Simulation summary

## SnPTe3 (Pm), Pm order with 50% unlike pairs
GGA-PBEsol results
near-Fermi-level density of states (DOS, window half-width ≈ 0.4 eV): 0.345 states/eV per atom
relative energy E_rel (reference: P21/m ordering): 9.655 meV atom⁻¹

## C5H11NO2 (P21/c)
r2SCAN+D3(BJ) results
a: 5.167 angstrom
b-axis lattice constant: 9.396 angstrom
c lattice constant: 13.05 angstrom
mass per unit volume: 1.245 g cm⁻³
average distance from each atom to its closest neighbor: 1.125 angstrom
angle between the a and c axes of the conventional cell: 99.39 deg

## C9H8INO2S (P-1), pressurized to 6 GPa
rVV10 results
remark: doubtful: the cell isn't fully relaxed
lowest zone-center optical phonon frequency (negative if imaginary): 59.85 cm⁻¹

## lanthanum oxyorthosilicate (C2/c), (001) plane strained biaxially by +3%, remaining dimensions unchanged
AM05 results
remark: doubtful
directionally averaged hole effective mass (harmonic mean): 3.382 m0

## ZnCoLa (P-62m)
GGA-PBEsol results
calculated band gap: 0.00 eV

## Ga3Al3As2Sb4 (P3m1), -0.8% biaxial strain in the (10-10) plane
optPBE-vdW results
strain energy Es: 1.220 meV atom⁻¹
mean biaxial stress (tension positive): -0.843 GPa

## Ga3AgFe2 (P4/mmm), with the lattice vectors of Fe2AgAl3
HSE03 results
calculated band gap: 0.00 eV

## HfTa2W8 (C2/m)
GGA-PBEsol results
near-Fermi-level density of states (DOS, window half-width ≈ 0.4 eV): 0.511 states/eV per atom
Hill-averaged shear modulus GH: 111.6 GPa
Young's modulus E in the Hill approximation: 294.6 GPa
Poisson's ratio from the Hill-averaged bulk and shear moduli: 0.320
longitudinal sound speed in the polycrystalline material: 4.757 km s⁻¹
isotropic aggregate VS: 2.449 km s⁻¹

## MnCr2ZrO8 (Cm)
HSE results
magnetization M: 0.58 μ_B/atom

## ordered Hg0.75Cd0.25S (P-43m)
GGA-PBEsol results
optical reflectivity at a wavelength of 589 nm: 27.11 %
589 nm refractive index: 2.998
optical extinction coefficient at a wavelength of 589 nm: 0.684
193 nm refractive index: 2.103
optical extinction coefficient at a wavelength of 193 nm: 1.376

## Ta5Nb3N8 (Amm2)
DFT-LDA results
near-Fermi-level density of states (DOS, window half-width ≈ 0.4 eV): 0.192 states/eV per atom

## CrTi6Sb2 (Amm2), +1% strain applied along the [001] axis
MACE-MPA-0 (machine-learned potential) results
remark: doubtful: it relaxed to a cell whose proportions differ from the given one's by over 8%
mean atomic volume: 17.6 Å^3/atom

## chromium hexafluoride (R-3)
rev-vdW-DF2 results
mean atomic volume: 12.7 Å^3/atom

## ZrTeBrI (R3m)
r2SCAN+rVV10+SOC results
calculated band gap: 0.71 eV

## MoTiS2Te2 (P-6m2), (0001) biaxial strain, ε = +1.5%
DFT-LDA results
remark: doubtful: the smearing may have much effect on the result
near-Fermi-level density of states (DOS, window half-width ≈ 0.2 eV): 0.638 states/eV per atom
highest spin magnetic moment among all atomic sites: 0.000 μB

## BaPbCu2Se2F2 (P4mm)
r²SCAN results
calculated smallest valence-to-conduction band gap at the same k-point: 1.514 eV

## ordered Ga0.6Al0.4P0.8Sb0.2 (Imm2), (001) biaxial strain, ε = +4.5%
OFR2 results
electron effective mass: 0.17 m0

## Pb8AgCuAu2Ni4 (C2/m)
HISS results
near-Fermi-level density of states (DOS, window half-width ≈ 0.4 eV): 0.409 states/eV per atom

## LiS (P63/mmc)
HSE results
a: 3.962 angstrom
c lattice constant: 9.568 angstrom
mass per unit volume: 1.991 g cm⁻³
average distance from each atom to its closest neighbor: 2.353 angstrom
min. Li–1NN distance: 2.522 angstrom
maximum distance from Li to its first-shell neighbors: 2.647 angstrom

## Pd5Pt2 (C2/m), (001) biaxial strain, ε = +2%
r²SCAN results
maximum distance from Pd to its first-shell neighbors: 2.839 angstrom
out-of-plane strain normal to (001): -2.714 %

## ordered Cs1.5K0.5AgSb (Pm)
r²SCAN results
mean atomic volume: 40.6 Å^3/atom

## Fe2YC2 (I4/mmm)
PET-OMat-S (machine-learned potential) results
mean atomic volume: 11.3 Å^3/atom

## TeSe2 (R-3m)
HSE06+D3(BJ) results
calculated band gap: 0.34 eV

## Zn4In6Sr (P-6m2)
HISS results
remark: doubtful
near-Fermi-level density of states (DOS, window half-width ≈ 0.4 eV): 0.342 states/eV per atom